With r²SCAN ΔSCF on r²SCAN+rVV10 geometries, we obtain for a surface Hf atom (bonded to 4 O, and to O of the adsorbate; 0.8 Å below the adsorbate-free surface's top heavy atom) beside reacted iPrOH (split into C3H7O (on Hf) and H (on O)) on bare m-HfO2(001) surface (0.95 nm⁻² coverage) (remark: its lab check passed, but had no case like this; the surface is metastable, as it has a lower form; its calibration, in a metal, may not carry over; other products may be lower; less sure for a transition metal in a compound) a Hf 4f7/2 binding energy (referenced to the vacuum level of the adsorbate-free surface, calibrated to one measured line) of 21.76 eV.